(100) intermetallic Sr2CaZn9 surface (C2/m, #12), 13.5 Å slab by DFT-r2SCAN => specific surface energy 0.7 J/m2
Ta2WMoS8 (P-6m2), Nb substituting for W, 1 in 4 by vdW-DF-cx => electronic DOS in a window of about ±0.4 eV centered on the Fermi energy 0.417 states/eV per atom
intermetallic TaRh (Pmma, #51) by PBEsol+SOC => average volume per atom 15 Å3/atom
La6Rh2CoPt (R3) by DFT-PBEsol => electronic DOS in a window of about ±0.4 eV centered on the Fermi energy 0.729 states/eV per atom
(101) intermetallic Zr4CoAg surface (P4/mcc, #124), 8.3 Å slab by MACE-MPA-0 (machine-learned potential) => specific surface energy 1.5 J/m2
intermetallic Ta2Nb5 (C2/m, #12), neutral vacancy on the Ta sublattice (V_Ta), supercell of 28 atoms by DFT-HSE06 => electronic DOS in a window of about ±0.4 eV centered on the Fermi energy 1.086 states/eV per atom
intermetallic ZrIr2In (P4/mmm, #123), neutral Ir-on-In antisite (Ir_In), supercell of 32 atoms by rev-vdW-DF2 => electronic DOS in a window of about ±0.4 eV centered on the Fermi energy 0.371 states/eV per atom
PtPd2Au (R-3m), (11-20) surface, 11.1 Å film by optB88-vdW => electronic DOS in a window of about ±0.2 eV centered on the Fermi energy 1.542 states/eV per atom
PdCoGe2Si2 (R3m, #160) by MACE-MPA-0 (machine-learned potential) => elastic stiffness c44 46.86 GPa, Poisson's ratio from the Hill-averaged bulk and shear moduli 0.382, longitudinal wave speed c_L in a polycrystal 5.167 km/s, polycrystalline transverse sound velocity 2.259 km/s, Debye temperature from elastic wave velocities 303.8 K
MnNi6Zn (P-6m2), neutral H interstitial, 24-atom cell, from the pure elements by DFT-PBEsol => formation enthalpy -0.3 eV
zinc lead fluoride ZnPbF6 (R-3, #148), (11-20)-oriented surface, 13.1 Å slab by PET-MAD-S 1.6 (machine-learned potential) => specific surface energy 0.6 J/m2
intermetallic Ti2Ni3Cu3 (R32, #155), neutral B interstitial (B_i), supercell size: 32 atoms, reference: pure elements by DFT-r2SCAN => formation enthalpy 0.7 eV
cadmium indium oxide Cd2In2O5 (R3m, #160) by DFT-HSE06 => unit-cell edge length a 3.536 angstrom, lattice parameter c 36.49 angstrom, ρ_calc 6.739 g/cm^3, nearest-neighbor distance averaged over all atoms 2.155 angstrom, shortest nearest-neighbor distance 2.041 angstrom
pentacopper silicide (P-62m, #189), neutral vacancy on the Cu sublattice (V_Cu) (next to 9 Cu and 3 Si), supercell of 36 atoms by vdW-DF2 => electronic DOS in a window of about ±0.4 eV centered on the Fermi energy 0.328 states/eV per atom
zirconium titanium tin selenide Zr2TiSn2Se10 (P3m1, #156) by HISS => calculated max. energy gap near E_F 1.088 eV, calculated HOMO-LUMO energy gap ΔE_HL 1.088 eV
(110) intermetallic NbMoPt4 surface (Pmmm, #47), 9.1 Å slab by DFT-PBEsol => electronic DOS in a window of about ±0.2 eV centered on the Fermi energy 0.798 states/eV per atom